We ran PBEsol on neutral interstitial krypton in KInH (R-3m, No. 166) (24-atom cell, from the pure elements) and found that its formation energy is 0.4 eV.
When a (110) slab of half-Heusler MgPdSb (F-43m, No. 216) (19.9 Å film) is calculated with LDA, the work function is 4.6 eV.
We ran TM on neutral interstitial boron in Hf2Nb2CN3 (P2/m, No. 10) (32-atom cell, from the pure elements) (remark: doubtful: it includes the strain energy of another functional's geometry) and found that its formation energy is 2.9 eV.
We ran PBEsol on a neutral lead-on-sulfur antisite (next to 6 Pb) in BaPb2S3 (P-3m1, No. 164) (24-atom cell, from the pure elements) and found that its formation energy is 3.4 eV.
We ran PBEsol on a neutral silicon monovacancy in Mg2RhSi (P6_3/mmc, No. 194) (32-atom cell) (remark: doubtful) and found that its density of states within about 0.4 eV of the Fermi level is 0.321 states/eV per atom.
When CdHg3STe3 (Amm2) is calculated with BEEF-vdW, the volume is 35 Å³/atom.
When carbon-site boron in CsC2O2 (C2/m, No. 12) (1 in 16) is calculated with PBEsol, the substitution energy is -0.4 eV.
We ran BEEF-vdW on a (11-20) slab of Y4InSnC2 (P-6m2, No. 187) (8.9 Å film) and found that its calculated band gap is 0.0 eV.
We ran r²SCAN on neutral interstitial hydrogen in InGa3P3As (Amm2, No. 38) (32-atom cell) and found that its calculated widest gap near the Fermi level is 1.226 eV and its calculated gap between filled and empty levels is 0.000 eV.
When a (001) slab of LaRhAl2 (Cmcm, No. 63) (10.9 Å film) is calculated with PBEsol, the density of states within about 0.2 eV of the Fermi level is 0.648 states/eV per atom.
When a (10-10) slab of Bi2SbTe (R-3m, No. 166) (8.0 Å film) is calculated with HSE06 (remark: doubtful: it includes the strain energy of another functional's geometry), the surface energy is 0.3 J/m2.
We ran r²SCAN on aluminum-site silicon in CaAl2Te4 (Cccm, No. 66) (1 in 12) and found that its lattice constant a is 6.766 Å, its lattice constant b is 11.56 Å, its lattice constant c is 11.53 Å, its mean distance from the doped site to its 4 nearest neighbours is 2.652 Å and its change in volume per atom is -0.089 %.
We ran HSE06 on a (010) slab of SrNiF4 (Cmc2_1, No. 36) (14.3 Å film) (remark: not the ground state) and found that its magnetic moment is 0.3 μB/atom.
We ran AM05 on Pt4AlGa (Pmc2_1, No. 26) and found that its density of states within about 0.4 eV of the Fermi level is 0.409 states/eV per atom.
When a neutral O vacancy (site 2 of 2) in ScVO3 (Pnma) (40-atom cell, from the pure elements) is calculated with r²SCAN, the formation energy is 5.9 eV.
We ran PBEsol on phosphorus-site gallium in CuPN2 (I-42d, No. 122) (1 in 8) and found that its net spin moment of the cell is 2 μB and its largest spin moment on one atom is 0.205 μB.